Computed values

Compound, Symmetry, System, Functional, Remark, Substitution energy E_sub [eV]
In2Ga2Al3Sb7, P1, "Si substituting for Sb (site 3 of 7), 1 in 14", r2SCAN+D4, -, 1.1
HfS2, -, "selenium incorporated on the sulfur sublattice in a sheet, 1 in 24", SCAN, doubtful: it includes the strain energy of another functional's geometry, 0.5